{"formula": "Sn₂ZnO₃", "sg": "Pmn2₁", "case": "neutral O vacancy (VO) (next to 2 Sn and 1 Zn), 24-atom cell, from the pure elements", "xc": "rVV10", "formation energy E_f [eV]": 3.43}
{"formula": "copper germanium telluride (Cu₂GeTe₃)", "sg": "Cc", "case": "neutral Te vacancy (VTe) (site 3 of 3), 36-atom cell, from the pure elements", "xc": "DFT (PBEsol)", "formation energy E_f [eV]": 1.66}
{"formula": "BaRhBiO₆", "sg": "P312", "case": "neutral Bi interstitial (Biᵢ), 27-atom cell, from the pure elements", "xc": "r²SCAN+rVV10", "formation energy E_f [eV]": -1.89}
{"formula": "Sc2GaAl2N5", "sg": "R-3m", "case": "neutral Sc vacancy, 40-atom cell, from the pure elements", "xc": "r2SCAN meta-GGA", "formation energy E_f [eV]": 9.21}